| Crystal | Space group | Method | Remark | Magnetic moment per atom [μB/atom] |
|---|---|---|---|---|
| hexagonal beryllium nitride (Be3N2) | P6_3/mmc | r²SCAN+rVV10 | - | 0.00 |
| CuInTe2 | I-42d | r²SCAN+rVV10 | - | 0.00 |
| Y5Se3 | Pnma | r2SCAN | - | 0.00 |
| tetragonal SnPt6Hf | P4/mmm | r2SCAN | - | 0.00 |
| fresnoite-type V3Rb2O8 | - | r²SCAN+U | the magnetic order is undecided | 0.08 |
| cubic ReHf3Sr24O32 | Pm-3m | HSEsol | the magnetic order is undecided | 0.05 |
| monoclinic Fe9Cu16Si7Se32 | C2 | r2SCAN | the magnetic order is undecided | 0.00 |
| monoclinic Rh8PbK7Rb16Cl48 | Cm | r2SCAN | the magnetic order is undecided | 0.01 |